Computed values

With r²SCAN+rVV10, we obtain for Cs$_3$Sb$_2$ (C2/c, monoclinic) a nearest neighbours (Sb–Sb) of 2.77 Å, a nearest neighbours (Cs–Sb) of 3.80 Å and a nearest neighbours (Cs–Cs) of 3.97 Å.
With r²SCAN+rVV10, we obtain for La$_8$As$_3$PSe$_4$ (R-3m, rhombohedral) an interband ε2 (0.5 eV) of 3.4, an interband ε2 (0.75 eV) of 1.5, an interband ε2 (1 eV) of 0.62, an interband ε2 (1.25 eV) of 0.34, an interband ε2 (1.5 eV) of 0.28 and an interband ε2 (2 eV) of 0.95.
Calculations on TiTaMnFe (P4mm, tetragonal) with r2SCAN yield an electrons per atom (filled shells, Fe 3d) of 6.9 and a band centre from the Fermi level (filled shells, Fe 3d) of -1.94 eV.
With r2SCAN, we obtain for Y$_2$NiPd$_3$Ga$_4$ (P-4m2, tetragonal) a net moment of 0.00 μB/atom.
Calculations on TcBe$_8$Al$_3$ (P3m1, trigonal) with r2SCAN yield an electrons per atom (filled shells, Tc 4d) of 6.3, a band centre from the Fermi level (filled shells, Tc 4d) of -2.60 eV, an electrons per atom (filled shells, Al 3p) of 1.7 and a band centre from the Fermi level (filled shells, Al 3p) of -5.08 eV.
Calculations on ordered Mg$_{1.5}$Zn$_{3.5}$Au (R-3m, rhombohedral) with r2SCAN yield an elastic constant (C11) of 142 GPa, an elastic constant (C12) of 62.5 GPa, an elastic constant (C13) of 51.7 GPa, an elastic constant (C33) of 184 GPa, an elastic constant (C44) of 41.7 GPa and an elastic constant (C14) of 2.2 GPa.
Calculations on Nb2Mn3Ru (C2/m) with r2SCAN yield a largest spin moment within a sphere of 3.02 μB.
With r2SCAN, we obtain for IrCu$_5$Ga$_2$ (Pbam, orthorhombic) an absorption of a small sphere in water (400 to 700 nm) of 17 μm²/μm³ and an absorption of a small sphere in water (700 to 1350 nm) of 3.7 μm²/μm³.
With r²SCAN+rVV10, we obtain for Cs$_2$NaAlP$_2$ (Ibam, orthorhombic) a mean Bader charge (Cs) of 0.69 e, a mean Bader charge (Na) of 0.80 e, a mean Bader charge (Al) of 2.08 e and a mean Bader charge (P) of -2.13 e.
With r2SCAN, we obtain for CuIn2SeS3 (P1) an energy of formation of -0.54 eV/atom.
Calculations on Pa2VO6 (Pnnm) with r2SCAN yield a hole mass (along b) of 6.5 m_e, a hole mass (along c) of 15 m_e and a hole mass (along a) of 31 m_e.
Calculations on NaBi$_2$FeO$_6$ (R3, rhombohedral) with r²SCAN+U yield a sizes of spin moments (with spin-orbit coupling, Fe) of 3.96 μB.
Calculations on CuAlI2Cl2 (C2) with r²SCAN+rVV10 yield a nearest neighbours (Al–Cl) of 2.17 Å, a nearest neighbours (Cu–Cl) of 2.37 Å and a nearest neighbours (Al–I) of 2.54 Å.
With r2SCAN, we obtain for BaLaIn2Sn2 (P-3m1) an absorption of a small sphere in water (400 to 700 nm) of 12 μm²/μm³ and an absorption of a small sphere in water (700 to 1350 nm) of 4.5 μm²/μm³.
With r²SCAN + SOC, we obtain for Zr$_3$Br$_2$Cl$_4$ (P3m1, trigonal) a r2SCAN gap with the coupling of 0.66 eV.
With r²SCAN+rVV10, we obtain for RbLaSiS$_4$ (Pnma, orthorhombic) a gap slope with pressure of -39.9 meV/GPa, a calculated gap slope with log volume of 1.05 eV, a calculated least direct gap slope with log volume of 1.36 eV and a hydrostatic bulk modulus of 26.3 GPa.
Calculations on TlHgBr$_2$F (P2$_1$/m, monoclinic) with r²SCAN+rVV10 yield an energy of formation of -1.08 eV/atom.
With r²SCAN+rVV10, we obtain for Ag$_2$Sn$_3$Te$_4$ (C2/m, monoclinic) a hole mass (along b) of 0.14 m_e, a hole mass (at 2° from the normal to the bc plane) of 0.21 m_e and a hole mass (at 2° from c) of 0.22 m_e.
With r2SCAN, we obtain for SrCaPdO$_3$ (Imm2, orthorhombic) a mean Bader basin volume (Sr) of 15.7 Å³, a mean Bader basin volume (Ca) of 12.1 Å³, a mean Bader basin volume (Pd) of 15.9 Å³ and a mean Bader basin volume (O) of 13.6 Å³.
Calculations on Mo2MnSnN (P4/mmm) with r2SCAN yield a sizes of spin moments (with spin-orbit coupling, Mo) of 0.37 μB, a sizes of spin moments (with spin-orbit coupling, Mn) of 2.85 μB and a net spin moment (with spin-orbit coupling) of 1.85 μB per formula unit.
Calculations on Ba$_2$La$_4$CuPtO$_{10}$ (Cmmm, orthorhombic) with r²SCAN+U yield an energy of formation of -2.97 eV/atom.
With r2SCAN, we obtain for Hf2FeAg (P4/mmm) a volume of 17.8 Å³/atom.
Calculations on BaRh$_2$Zn (Pmmn, orthorhombic) with r2SCAN yield a nearest neighbours (Rh–Zn) of 2.54 Å and a nearest neighbours (Ba–Rh) of 3.02 Å.
Calculations on CuSb$_3$(PO$_4$)$_6$ (R3, rhombohedral) with r2SCAN yield a sizes of spin moments (with spin-orbit coupling, Cu) of 1.14 μB and a net spin moment (with spin-orbit coupling) of 2.00 μB per formula unit.